compound, space group, functional, remark, enthalpy of mixing ΔH_mix with respect to pure R-3m antimony and R-3m arsenic [meV/atom]
Sb₅As₃, R3m, LAK, doubtful: it includes the strain energy of another functional's geometry, 14.26